GGA-PBEsol run on beta-TeO₃, at 2 GPa finished: shear modulus (Hill average) = 103.0 GPa, Young's modulus (Hill average) = 234.9 GPa, elastic constant C11 = 212.3 GPa, elastic constant C12 = -9.27 GPa, elastic constant C13 = 92.05 GPa, elastic constant C33 = 274.9 GPa
PET-MAD-S 1.6 (machine-learned potential) run on Zn₂MgO₃ [I-4m2] finished: volume = 11.8 Å³ per atom
HISS run on Zn₂AuAgZr₂ [P-6m2] finished: lowest optical phonon at the zone centre (negative if imaginary) = 87.48 cm⁻¹
r2SCAN meta-GGA run on Pb₄CdSSe₄ [I-4m2], on the lattice of CdHg4SSe4 (remark: without LO-TO splitting) finished: top optical phonon = 279 cm⁻¹
r2SCAN meta-GGA run on NiAs-type AlAs [P63/mmc], +2.4% biaxial strain in the (0001) plane, other dimensions held finished: mean distance to the nearest neighbour = 2.668 Å, shortest distance from Al to its first shell of neighbours = 2.668 Å, longest distance from Al to its first shell of neighbours = 2.668 Å
vdW-DF-C09 run on TaZrSi₂Te₂ [Imma] (remark: doubtful: it includes the strain energy of another functional's geometry) finished: energy of formation = -0.62 eV per atom
SOGGA11 run on ScAsSe [I4/mmm] finished: bulk modulus = 96 GPa
HISS run on CoFe₂Ge [P4/mmm], -1% biaxial strain in the (100) plane finished: calculated band gap = 0.00 eV